Computed values

Crystal; System; Theory; Remark; Result
HfF4(100); "ligand transfer F* + SiCl4 → Cl* + SiFCl3, which hands Cl to a top Hf atom (originally bonded to 6 F; already with 2 Cl in place of as many F), 1.52 nm² cell"; ωB97M-V//r2SCAN+rVV10; r2SCAN+rVV10 missed its lab check on barriers; "activation energy from the adsorbed state 1.25 eV; transition-state energy relative to the separated reactants 0.86 eV; E_a,overall (largest rise from any state to a later one, incl. desorption) 1.25 eV"
SiO₂(101) (α-cristobalite, 4.9 single silanols/nm²); "reaction O-Zr(NMe2)2(OH)* + H2O → O-Zr(NMe2)(OH)2* + HNMe2 (co-reactant's ligand exchange; following O-H* + Zr(NMe2)4 → O-Zr(NMe2)3* + HNMe2 and then O-Zr(NMe2)3* + H2O → O-Zr(NMe2)2(OH)* + HNMe2; the grafted Zr is bonded to one O and one OH of the surface), 1.63 nm² supercell"; rev-vdW-DF2//r2SCAN+rVV10; "r2SCAN+rVV10 missed its lab check on barriers; a barrierless path may exist; a lower path may exist"; "activation energy from the adsorbed state 0.42 eV; transition-state energy relative to the separated reactants -0.36 eV; reverse barrier from the adsorbed products 0.87 eV; overall ΔE‡ including the desorption step (greatest rise from any state to any that follows it) 0.87 eV"
bare Rh(111) facet; reaction CCTBA → CO* + C11H10Co2O5* (dissociative adsorption), 0.99 nm² surface cell; RPBE//r2SCAN+rVV10; "r2SCAN+rVV10 missed its lab check on barriers; its electronic state is in doubt; r2SCAN+rVV10's magnetism here may be an artefact"; "activation energy from the adsorbed state 0.02 eV; transition-state energy relative to the separated reactants -0.75 eV"
bare GaSb(110); "reaction Ga(CH3)3(g) → Ga(CH3)2* + CH3* (dissociative adsorption; Ga(CH3)2 goes to the Sb atom and CH3 to the Ga atom) at two bonded surface atoms (bare Ga and bare Sb), 1.58 nm² surface cell"; r2SCAN+rVV10; this method missed its lab check on barriers; "activation energy from the adsorbed state 0.20 eV; transition-state energy relative to the separated reactants -0.67 eV; ΔE‡_rev 0.56 eV; energetic span δE, max(E_j − E_i) with state j after state i 0.20 eV"
H-covered Si0.25Ge0.75(001)-2×1, strained to the lattice of Si (−3.0%); reaction H* + H* → H2(g) (recombinative desorption) at neighbouring atoms of two dimers in one row (Si-H and Si-H), 2.36 nm² supercell; rev-vdW-DF2//r2SCAN+rVV10; "r2SCAN+rVV10 missed its lab check on barriers; its electronic state is in doubt; one random arrangement of the alloy"; "energy barrier 2.12 eV; reverse barrier from the adsorbed products -0.08 eV"
Si(111), with one Cl on each top Si atom; "etch step (*Si)2SiCl2 + H(g) → (*Si)SiHCl2 + *Si• (H• breaking the Si-Si back bond; once the site has reacted with 1 Cl2), 1.15 nm² cell"; HSE06-D3(BJ)//r2SCAN+rVV10; "this method missed its lab check on barriers; an adsorbed atom starts beneath the surface; includes the strain of a crowded layer; semilocal DFT tends to lower or remove radicals' barriers; the path was followed in a higher electronic state"; "activation energy from the adsorbed state 0.20 eV; transition-state energy relative to the separated reactants 0.17 eV; highest overall barrier between any state and a later state on the energy profile 0.20 eV"
hydroxylated α-Al2O3(0001), with 15.3 bridging OH per nm²; "reaction O-Al(OMe)2* + H2O → O-Al(OH)(OMe)* + MeOH (co-reactant's ligand exchange; following O-H* + Al(OMe)3 → O-Al(OMe)2* + MeOH; the grafted Al is bonded to one O and two OH of the surface), 1.37 nm² cell"; rev-vdW-DF2//r2SCAN+rVV10; r2SCAN+rVV10 missed its lab check on barriers; "activation energy from the adsorbed state 0.37 eV; transition-state energy relative to the separated reactants -0.31 eV; reverse barrier from the adsorbed products 0.06 eV; overall ΔE‡ including the desorption step (greatest rise from any state to any that follows it) 0.75 eV"
bare InAs(110); "reaction Bi(CH3)3(g) → Bi(CH3)2* + CH3* (dissociative adsorption; Bi(CH3)2 goes to the As atom and CH3 to the In atom) at two bonded surface atoms (bare In and bare As), 1.57 nm² surface cell"; RPBE//r2SCAN+rVV10; "r2SCAN+rVV10 missed its lab check on barriers; a higher saddle may lie on the way; a lower path may exist"; "activation energy from the adsorbed state 1.32 eV; transition-state energy relative to the separated reactants 1.37 eV; ΔE‡_rev 1.49 eV; energetic span δE, max(E_j − E_i) with state j after state i 1.37 eV"
Ge(001) 2×1 surface without co-adsorbates; "reaction C3H7* → H* + C3H6(g) (β-hydride elimination; the group's β H atom goes to a surface Ge atom that is two bonds from its site) at the two atoms of one dimer (Ge-C3H7 and Ge-H), 2.56 nm² surface cell"; HSE06-D3(BJ)//r2SCAN+rVV10; not checked against measurements; "reaction barrier 1.81 eV; reverse barrier from the adsorbed products 0.62 eV; E_a,overall incl. desorption (largest energy increase from any state to a later one) 2.03 eV"
hydroxylated wurtzite ZnO(0001), with 5.6 bridging OH per nm²; "reaction O-SnBr3* + H2O → O-SnBr2(OH)* + HBr (co-reactant's ligand exchange; following O-H* + SnBr4 → O-SnBr3* + HBr; the grafted Sn is bonded to one O and one OH of the surface), 1.08 nm² cell"; HSE06-D3(BJ)//r2SCAN+rVV10; "r2SCAN+rVV10 missed its lab check on barriers; a lower path may exist; other bonds change too; the barrier may be largely the molecule's release from another site; the polar slab has an unscreened field; the products lie above the transition state; the reference surface relaxed to a lower form; the saddle covers only part of the step; the saddle may be that of another motion"; "activation energy from the adsorbed state 1.05 eV; transition-state energy relative to the separated reactants -0.26 eV; E_a,overall incl. desorption (largest energy increase from any state to a later one) 2.10 eV"
bare Re(0001); reaction H2 → H* + H* (dissociative adsorption), 1.05 nm² cell; r2SCAN+rVV10; this method missed its lab check on barriers; "activation energy from the adsorbed state 0.06 eV; transition-state energy relative to the separated reactants -0.53 eV; ΔE‡_rev 1.18 eV"
Ta(110) with 0.8×10¹⁴ F/cm² on its terrace; etch step *TaO + *F → TaOF(g) (the Ta is an adatom, and takes F from the terrace), 1.23 nm² surface cell; rev-vdW-DF2//r2SCAN+rVV10; "not checked against measurements; a higher saddle may lie on the way; its electronic state is in doubt"; activation energy E_a 0.28 eV